vdW-DF3-opt1 predicts that P4SeS (P-1) (remark: doubtful: it includes the strain energy of another functional's geometry) has an enthalpy of mixing ΔH_mix from the C2/m end members P2Se and P2S of -1.152 meV/atom.

r2SCAN+D4+SOC gives P8SeS3 (P1) (remark: doubtful: it includes the strain energy of another functional's geometry) an enthalpy of mixing ΔH_mix from the C2/m end members P2Se and P2S of 0.358 meV/atom.